Computed values

| compound | case | theory | remark | result |
|---|---|---|---|---|
| 2H-WSe2 (P63/mmc) with Ta on 3.12% of the W sites (5.0×10²⁰ cm⁻³) | bulk layered crystal, periodic array of neutral dopants, at the undoped r2SCAN+rVV10 lattice, no spin-orbit coupling | LAK on r2SCAN+rVV10 geometries | the same calculation in HSE06 missed its lab check | hole optical mass from rigid-band filling of the pure host to the same carrier concentration 0.837 m0; unscreened intraband plasma energy ħω_p of the dopant-free host with the Fermi level rigidly shifted to the same hole density 0.911 eV |
| 3C-SiC (F-43m) containing 1.5×10²¹ cm⁻³ of substitutional N_C (3.12% of the C sublattice) | neutral dopants on a regular lattice, r2SCAN cell of the dopant-free crystal, SOC off | TASK on r2SCAN geometries | the same calculation in HSE06 missed its lab check | electron optical mass (pristine host, rigid-band model, same carrier concentration) 0.348 m0; unscreened ħω_p (undoped host, rigid bands, same electron concentration) 2.45 eV |
| Si₃Ge (P-4m2) doped with 1.9×10²⁰ cm⁻³ phosphorus (1.56% of the Ge sites) | ordered-alloy model without spin-orbit coupling, periodic arrangement of neutral dopant atoms, undoped bulk r2SCAN cell dimensions | DFT-r2SCAN | the same calculation in HSE06 missed its lab check; the sampled k-points may miss some valleys | Drude effective mass of the pure host with as many conduction electrons on a homogeneous positive background 0.451 m0; unscreened plasma frequency of the undoped host with the same number of electrons in a jellium background 0.759 eV |
| Si3Ge (P-4m2) with Al on 2.08% of the Ge sites (2.5×10²⁰ cm⁻³) | ordered alloy, periodic array of neutral dopants, at the undoped r2SCAN lattice, no spin-orbit coupling | LAK on r2SCAN geometries | the same calculation in HSE06 missed its lab check | hole optical mass from rigid-band filling of the pure host to the same carrier concentration 0.331 m0; unscreened intraband plasma energy ħω_p of the dopant-free host with the Fermi level rigidly shifted to the same hole density 1.02 eV |
| B-substituted Si₃Ge (P-4m2, 0.694% of Si atoms replaced, dopant density 2.5×10²⁰ cm⁻³) | ordered alloy, periodic array of neutral dopants, site beside 4 Si, at the undoped r2SCAN lattice, site symmetry -42m, no spin-orbit coupling | TASK on r2SCAN geometries | the same calculation in HSE06 missed its lab check; another form is close in energy, and other methods may prefer it | hole optical mass from rigid-band filling of the pure host to the same carrier concentration 0.286 m0; unscreened intraband plasma energy ħω_p of the dopant-free host with the Fermi level rigidly shifted to the same hole density 1.10 eV |
| bismuth-doped Si₃Ge (P-4m2) with [Bi_Si] = 1.5×10²¹ cm⁻³ (4.17% of that sublattice) | ordered alloy, periodic array of neutral dopants, site beside 2 Si and 2 Ge, at the undoped r2SCAN lattice, site symmetry mm2, no spin-orbit coupling | DFT-r2SCAN | the same calculation in HSE06 missed its lab check; another form is close in energy, and other methods may prefer it; the sampled k-points may miss some valleys | Drude effective mass of the pure host with as many conduction electrons on a homogeneous positive background 0.461 m0; unscreened plasma frequency of the undoped host with the same number of electrons in a jellium background 2.12 eV |
| 2H-stacked MoSe₂ (P63/mmc) in which rhenium substitutes for 3.12% of the molybdenum atoms (impurity density 5.0×10²⁰ cm⁻³) | layered crystal in bulk form, neutral dopant superlattice, r2SCAN+rVV10 cell parameters of the undoped host, SOC excluded | r2SCAN on r2SCAN+rVV10 geometries | the same calculation in HSE06 missed its lab check; the sampled k-points may miss some valleys | Drude effective mass of the pure host with as many conduction electrons on a homogeneous positive background 0.666 m0; unscreened plasma frequency of the undoped host with the same number of electrons in a jellium background 1.02 eV |
| SiGe (F-43m) with 6.25% of the Si atoms replaced by B (1.5×10²¹ cm⁻³) | ordered-alloy model without spin-orbit coupling, periodic arrangement of neutral dopant atoms, undoped bulk r2SCAN cell dimensions | LAK on r2SCAN geometries | the same calculation in HSE06 missed its lab check | hole optical mass from rigid-band filling of the pure host to the same carrier concentration 0.363 m0; unscreened intraband plasma energy ħω_p of the dopant-free host with the Fermi level rigidly shifted to the same hole density 2.36 eV |
| P-substituted 4H-SiC (P63mc, 2.78% of C atoms replaced, dopant density 1.3×10²¹ cm⁻³) | charge-neutral periodic doping, hexagonal site bonded to 4 silicon atoms, cell fixed to the undoped r2SCAN lattice, dopant site symmetry 3m, no spin-orbit interaction | LAK on r2SCAN geometries | the same calculation in HSE06 missed its lab check; another form is close in energy, and other methods may prefer it | electron optical mass (pristine host, rigid-band model, same carrier concentration) 0.456 m0; unscreened ħω_p (undoped host, rigid bands, same electron concentration) 2.02 eV |
| Si₃Ge (P-4m2) doped with 7.5×10²⁰ cm⁻³ phosphorus (6.25% of the Ge sites) | ordered-alloy model without spin-orbit coupling, periodic arrangement of neutral dopant atoms, undoped bulk r2SCAN cell dimensions | LAK on r2SCAN geometries | the same calculation in HSE06 missed its lab check | electron optical mass (pristine host, rigid-band model, same carrier concentration) 0.456 m0; unscreened ħω_p (undoped host, rigid bands, same electron concentration) 1.51 eV |
| 3C-SiC (F-43m) containing 1.8×10²¹ cm⁻³ of substitutional N_C (3.7% of the C sublattice) | neutral dopants on a regular lattice, r2SCAN cell of the dopant-free crystal, SOC off | DFT-r2SCAN | the same calculation in HSE06 missed its lab check | electron optical mass (pristine host, rigid-band model, same carrier concentration) 0.381 m0; unscreened ħω_p (undoped host, rigid bands, same electron concentration) 2.55 eV |
| 2H-stacked MoS₂ (P63/mmc) in which vanadium substitutes for 2% of the molybdenum atoms (impurity density 3.7×10²⁰ cm⁻³) | layered crystal in bulk form, neutral dopant superlattice, r2SCAN+rVV10 cell parameters of the undoped host, SOC excluded | TASK on r2SCAN+rVV10 geometries | the same calculation in HSE06 missed its lab check | optical mass of the pristine host at the same hole density with compensating jellium 0.753 m0; unscreened plasma energy of the undoped host at the same hole concentration with a jellium background 0.822 eV |
| aluminum-doped silicon (Fd-3m) with a substitutional dopant concentration of 9.2×10²⁰ cm⁻³ (1.85 at.%) | neutral dopants on a regular lattice, r2SCAN cell of the dopant-free crystal, SOC off | TASK on r2SCAN geometries | the same calculation in HSE06 missed its lab check | hole optical mass from rigid-band filling of the pure host to the same carrier concentration 0.338 m0; unscreened intraband plasma energy ħω_p of the dopant-free host with the Fermi level rigidly shifted to the same hole density 1.93 eV |
| SiGe (F-43m) with In on 3.7% of the Ge sites (8.7×10²⁰ cm⁻³) | ordered alloy, periodic array of neutral dopants, at the undoped r2SCAN lattice, no spin-orbit coupling | TASK on r2SCAN geometries | the same calculation in HSE06 missed its lab check | hole optical mass from rigid-band filling of the pure host to the same carrier concentration 0.301 m0; unscreened intraband plasma energy ħω_p of the dopant-free host with the Fermi level rigidly shifted to the same hole density 1.99 eV |
| 4H-SiC (P63mc) with Sb on 1.56% of the C sites (7.6×10²⁰ cm⁻³) | periodic array of neutral dopants, site beside 4 Si (hexagonal), at the undoped r2SCAN lattice, site symmetry 3m, no spin-orbit coupling | TASK on r2SCAN geometries | the same calculation in HSE06 missed its lab check; another form is close in energy, and other methods may prefer it | electron optical mass (pristine host, rigid-band model, same carrier concentration) 0.407 m0; unscreened ħω_p (undoped host, rigid bands, same electron concentration) 1.60 eV |
| Si3Ge (P-4m2) with Sb on 12.5% of the Ge sites (1.5×10²¹ cm⁻³) | ordered alloy, periodic array of neutral dopants, at the undoped r2SCAN lattice, no spin-orbit coupling | DFT-r2SCAN | the same calculation in HSE06 missed its lab check; the sampled k-points may miss some valleys | Drude effective mass of the pure host with as many conduction electrons on a homogeneous positive background 0.461 m0; unscreened plasma frequency of the undoped host with the same number of electrons in a jellium background 2.12 eV |
| 2H-MoS2 (P63/mmc) with Ta on 4.17% of the Mo sites (7.7×10²⁰ cm⁻³) | bulk layered crystal, periodic array of neutral dopants, at the undoped r2SCAN+rVV10 lattice, no spin-orbit coupling | TASK on r2SCAN+rVV10 geometries | the same calculation in HSE06 missed its lab check | optical mass of the pristine host at the same hole density with compensating jellium 0.824 m0; unscreened plasma energy of the undoped host at the same hole concentration with a jellium background 1.13 eV |
| In-substituted Si₃Ge (P-4m2, 6.25% of Ge atoms replaced, dopant density 7.5×10²⁰ cm⁻³) | ordered-alloy model without spin-orbit coupling, periodic arrangement of neutral dopant atoms, undoped bulk r2SCAN cell dimensions | TASK on r2SCAN geometries | the same calculation in HSE06 missed its lab check | hole optical mass from rigid-band filling of the pure host to the same carrier concentration 0.315 m0; unscreened intraband plasma energy ħω_p of the dopant-free host with the Fermi level rigidly shifted to the same hole density 1.82 eV |
| Si₃Ge (P-4m2) doped with 7.5×10²⁰ cm⁻³ phosphorus (2.08% of the Si sites) | ordered alloy, periodic array of neutral dopants, site beside 4 Si, at the undoped r2SCAN lattice, site symmetry -42m, no spin-orbit coupling | TASK on r2SCAN geometries | the same calculation in HSE06 missed its lab check; another form is close in energy, and other methods may prefer it; the sampled k-points may miss some valleys | Drude effective mass of the pure host with as many conduction electrons on a homogeneous positive background 0.432 m0; unscreened plasma frequency of the undoped host with the same number of electrons in a jellium background 1.55 eV |
| 2H-MoSe2 (P63/mmc) with Nb on 12.5% of the Mo sites (2.0×10²¹ cm⁻³) | bulk layered crystal, periodic array of neutral dopants, at the undoped r2SCAN+rVV10 lattice, no spin-orbit coupling | LAK on r2SCAN+rVV10 geometries | the same calculation in HSE06 missed its lab check; the sampled k-points may miss some valleys | optical mass of the pristine host at the same hole density with compensating jellium 1.07 m0; unscreened plasma energy of the undoped host at the same hole concentration with a jellium background 1.61 eV |
| SiGe (F-43m) with Sb replacing 0.926% of the Si atoms (2.2×10²⁰ cm⁻³) | ordered-alloy model without spin-orbit coupling, periodic arrangement of neutral dopant atoms, undoped bulk r2SCAN cell dimensions | LAK on r2SCAN geometries | the same calculation in HSE06 missed its lab check | electron optical mass (pristine host, rigid-band model, same carrier concentration) 0.319 m0; unscreened ħω_p (undoped host, rigid bands, same electron concentration) 0.968 eV |
| 4H polytype of SiC (P6₃mc) in which phosphorus occupies 1.56% of the silicon sites (7.6×10²⁰ dopants per cm³) | dopants: neutral and periodic, site: quasi-cubic, neighbors: 4 C, lattice: undoped r2SCAN, site symmetry: 3m, SOC: off | DFT-r2SCAN | the same calculation in HSE06 missed its lab check; another form is close in energy, and other methods may prefer it | electron optical mass (pristine host, rigid-band model, same carrier concentration) 0.420 m0; unscreened ħω_p (undoped host, rigid bands, same electron concentration) 1.57 eV |
| 3C-SiC (F-43m) containing 1.5×10²¹ cm⁻³ of substitutional Bi_C (3.12% of the C sublattice) | neutral dopants on a regular lattice, r2SCAN cell of the dopant-free crystal, SOC off | HSE06 on r2SCAN geometries | this method missed its lab check | electron optical mass (pristine host, rigid-band model, same carrier concentration) 0.362 m0; unscreened ħω_p (undoped host, rigid bands, same electron concentration) 2.40 eV |
| SiGe (F-43m) with 6.25% of the Ge atoms replaced by Bi (1.5×10²¹ cm⁻³) | ordered-alloy model without spin-orbit coupling, periodic arrangement of neutral dopant atoms, undoped bulk r2SCAN cell dimensions | HSE06 on r2SCAN geometries | this method missed its lab check; the sampled k-points may miss some valleys | Drude effective mass of the pure host with as many conduction electrons on a homogeneous positive background 0.374 m0; unscreened plasma frequency of the undoped host with the same number of electrons in a jellium background 2.32 eV |